DFT results

crystal  functional  surface energy [J/m²]
(120) perovskite NbCaO3 surface  DFT (PBEsol)  1.3